Simulation summary

We ran r2SCAN+rVV10 on BaLaAgTe3 (P21/m, no. 11) and found that its stiffness coefficient c44 is 16.5 GPa, its stiffness coefficient c55 is 12.9 GPa, its stiffness coefficient c66 is 31.5 GPa, its stiffness coefficient c15 is -2.4 GPa, its stiffness coefficient c25 is -1.2 GPa and its stiffness coefficient c35 is -1.3 GPa.

When Ba2Pd4GaSn (P-3m1) is calculated with r2SCAN, the average volume of barium atoms by Bader partitioning is 29.0 Å³, the average volume of palladium atoms by Bader partitioning is 23.9 Å³, the average volume of gallium atoms by Bader partitioning is 20.8 Å³ and the average volume of tin atoms by Bader partitioning is 25.3 Å³.

When Mg2AsPO7 (Cm) is calculated with r2SCAN, the splitting of the top two valence bands is 0.23 eV.

When Ba3InRuIrO9 (P63mc, no. 186) is calculated with r2SCAN, the volume is 14.1 Å3/atom.

We ran r2SCAN on CsFeScS3 (Cmcm, no. 63) and found that its net magnetic moment μ is 0.00 Bohr magnetons per atom.

We ran r2SCAN+rVV10 on C11H11BF2O3S (P-1, no. 2) and found that its volume is 9.7 Å3/atom.

In the lab, ZnS (phase not stated) shows a shear modulus of 31 GPa (polycrystal, 298 K) and a Poisson's ratio of 0.29 (CVD). In the lab, ZnS (zincblende, F-43m) shows a Young's modulus of 75 GPa and a bulk modulus of 76 GPa. In the lab, ZnS (α, P63mc) shows a density of 4.087 g/cm³. We ran r2SCAN on 10H-zinc sulphide (P63mc, no. 186) and found that its shear modulus G is 35.8 GPa, its Young modulus is 93.1 GPa, its Poisson ratio is 0.30, its ρ is 4.13 g/cm3, its bulk modulus of elasticity is 78.4 GPa and its A_U is 0.17.

When Sc4RhPd3 (P4/mmm, no. 123) is calculated with r2SCAN, the closest Sc–Rh contact distance is 2.80 Å and the closest Sc–Pd contact distance is 2.84 Å.

We ran r2SCAN+U+rVV10 on chromium trifluoride (C2/m, no. 12) and found that its closest Cr–F contact distance is 1.92 Å.

We ran r2SCAN on CaAgIn6 (P4/mmm) and found that its Ca 3d PDOS at E_F (states/eV/Ca atom) is 0.25, its Ag 4d PDOS at E_F (states/eV/Ag atom) is 0.035, its In 5s PDOS at E_F (states/eV/In atom) is 0.085 and its In 5p PDOS at E_F (states/eV/In atom) is 0.27.

We ran r2SCAN on Ba2PtAg (P21/m, no. 11) and found that its closest Pt–Ag contact distance is 2.93 Å and its closest Ba–Pt contact distance is 3.29 Å.

When Y5Sc4 (P63/mcm, no. 193) is calculated with r2SCAN, the Bader partial charge averaged over Y sites is 0.55 e and the Bader partial charge averaged over Sc sites is -0.69 e.